First-principles data

wurtzite-stannite MgCu2SiSe4, ε = +1% along [010], all other strain components zero by DFT (PBEsol) -> computed lowest direct band-gap energy E_dir 0.826 eV
Pb2CdZnSe4 [Pm], at 0.5 GPa by DFT (PBEsol) -> volume 29.9 Å³/atom
Ca6HfS8 [Fm-3m], -3% uniaxial strain along [111] by DFT-LDA -> computed lowest direct band-gap energy E_dir 1.937 eV
Ba2Mg4CoPt [No. 6] by DFT (PBEsol) -> volume 25.1 Å³/atom
gamma-bismuth stannate, ε = +2% along [110], all other strain components zero by PET-MAD-S 1.6+D3(BJ) (machine-learned potential) -> E_strained − E_unstrained 4.352 meV/atom, uniaxial stress (tension positive) 5.023 GPa
MgSn3O4 [I4mm], +3.6% shear strain between [110] and [001] by r2SCAN+D3(BJ) -> computed lowest direct band-gap energy E_dir 1.899 eV
ordered In0.5Al0.5P [No. 115], uniaxial strain ∥ [001]: +3% by r2SCAN meta-GGA -> E_strained − E_unstrained 4.905 meV/atom, uniaxial stress (tension positive) 2.372 GPa
SbAlO3 [R3m] by DFT (PBEsol) -> volume 11.2 Å³/atom
InBPSb [No. 115] by PET-MAD-S 1.6 (machine-learned potential) -> C11 114.0 GPa, C12 32.34 GPa, C13 67.03 GPa, C33 111.9 GPa, C44 -10.57 GPa
Ni2Ru3 [Immm] by DFT-LDA -> near-Fermi-level density of states (DOS, window half-width ≈ 0.2 eV) 1.368 states/eV per atom
CaCoRh4P2 [Immm] by PET-OMat-S (machine-learned potential) -> lowest ω_opt(Γ) (< 0 if imaginary) 90.69 1/cm
CTe2 (carbon ditelluride) [No. 60], +2.4% (001) biaxial strain by r2SCAN+D3(BJ) -> volume 36.1 Å³/atom
ordered AgGe0.5Si0.5Te2 [No. 42], uniaxial strain ∥ [001]: +2% by DFT (PBEsol) -> volume 29.8 Å³/atom
RbY2TlSe4 [No. 187] by r2SCAN meta-GGA -> volume 29.9 Å³/atom
NbSe2Cl2, sheet, +2% uniaxial strain in its plane, at right angles to a shortest lattice vector by HLE17 -> electron affinity χ 5.50 eV
InSbTe2 [No. 123] by MACE-MPA-0 (machine-learned potential) -> heat of formation -0.17 eV/atom
Ac2SeTeH2 [No. 164] by DFT (PBEsol) -> bulk modulus B_0 66 GPa
GdGa2 [No. 191] by r2SCAN-L -> magnetic moment 2.38 μB/atom
C38H22 [No. 14] by rVV10 -> hole conductivity effective mass (directional harmonic mean) 2.841 m₀
CuAl2PS2 [I-4m2] by PET-MAD-S 1.6+D3(BJ) (machine-learned potential) -> heat of formation -0.91 eV/atom
SnCd2S2Se [No. 107], -0.75% (110) biaxial strain by r2SCAN meta-GGA -> volume 22.4 Å³/atom
TiMoS2Se2 [No. 156], uniaxial strain ∥ [11-20]: +1.5% by DFT-LDA -> computed bandgap 0.00 eV
La4RhAu2In [No. 166] by mTASK -> near-Fermi-level density of states (DOS, window half-width ≈ 0.2 eV) 0.486 states/eV per atom
Ru7Ge3Si [No. 187] by r2SCAN meta-GGA -> ρ 9.742 g cm⁻³, mean nearest-neighbour distance 2.470 Å, cell length a 4.117 Å, c-axis lattice parameter 11.07 Å, average Ru-site bond length (first coordination sphere) 2.730 Å
V2ZrCo3 [No. 123] by DFT (PBEsol) -> lowest ω_opt(Γ) (< 0 if imaginary) 95.25 1/cm
Au3Sn4 [No. 12] by PET-OMAD-S (machine-learned potential) -> heat of formation -0.19 eV/atom
H2NiO2 [No. 12] by SCAN -> magnetic moment 0.00 μB/atom
RbBrF2 [R-3m], on the lattice of CsBrF2 by HSE06 hybrid DFT -> computed lowest direct band-gap energy E_dir 4.782 eV, G_Hill 2.61 GPa, polycrystalline Young's modulus (Hill) 6.78 GPa, C11 9.58 GPa, C12 2.24 GPa, C13 3.34 GPa
Au4TeO5 [No. 107] by r2SCAN meta-GGA -> volume 15.6 Å³/atom
Li2IrBr2Cl4 [No. 2], +2% (001) biaxial strain by r2SCAN+D3(BJ) -> longest Br bond length in the first coordination shell 2.767 Å, perpendicular strain ε_⊥ along the (001) normal -1.134 %
Au2Cu3NiGa2 [Amm2], on the lattice of Au2Cu3NiSn2 by DFT (PBEsol) -> near-Fermi-level density of states (DOS, window half-width ≈ 0.2 eV) 0.431 states/eV per atom
C2HgN2Se2 [P21/c] by HSE06+D3 -> shortest Se–neighbor distance in the first coordination shell 1.821 Å, longest Se bond length in the first coordination shell 1.821 Å